| formula | symmetry | functional | remark | heat of formation [eV per atom] |
|---|---|---|---|---|
| ZrAgSi | P-6m2 | PBEsol | - | -0.4 |
| NaSc2BiO6 | R3, No. 146 | PBEsol | - | -2.4 |
| InAl2As3 | P3m1, No. 156 | RPA@r²SCAN | - | -0.5 |
| Mn8B3C | P422, No. 89 | r²SCAN | - | 0.0 |
| CaSn2 | P-3m1, No. 164 | r²SCAN | - | -0.5 |
| ordered TlGaS0.5Te1.5 | P3m1, No. 156 | r²SCAN+D3(BJ) | - | -0.3 |
| Cu2GeSTe2 | Imm2 | PET-OMat-S (machine-learned potential) | - | -0.1 |
| BaCa2MgO | P4/mmm, No. 123 | r²SCAN | - | -1.2 |
| TiSe3 | P2_1/m, No. 11 | rVV10 | - | -0.8 |
| Ta3Sc2Zn | P4/mmm, No. 123 | r²SCAN+SOC | - | 0.1 |
| TiCoSi | P-62m, No. 189 | HSE06 | doubtful: it includes the strain energy of another functional's geometry | -0.6 |
| ordered Cd0.5Hg0.5S0.25Se0.25Te0.5 | Cmm2, No. 35 | PET-OMAD-S (machine-learned potential) | - | -0.3 |